{"formula": "the aqueous cleavage of the Si-O bond of Si(OH)3-OH by HF", "case": "no further explicit waters, etchant at 1 mol/L, associative path", "xc": "PBE0-D3(BJ)/SMD//B3LYP-D4", "remark": "this method missed its lab check", "ΔG of the reactant complex vs. separated reactants (25 °C) [kJ/mol]": 3.6, "Gibbs free energy difference ΔG at 25 °C of transition state 1 (Si-F formation accompanied by H transfer) with respect to the sum of the isolated reactants [kJ/mol]": 96.3, "G(adduct intermediate) − G(separated reactants) at 25 °C [kJ/mol]": 8.2, "Gibbs free energy of the product complex relative to the separated reactants at 25 °C [kJ/mol]": -32.6}